We ran PET-OMAD-S (machine-learned potential) on MoTiSi4 (space group Amm2, orthorhombic) (+1.6% uniaxial strain along [100]) and found that its volume is 13.8 Å³/atom.
When an isolated sheet of Pt4SnSe10 (+1% biaxial strain in its plane) is calculated with GFN1-xTB (tight binding), the energy relative to the unstrained cell is 1.789 meV/atom and the mean in-plane stress, positive in tension is 0.711 N/m.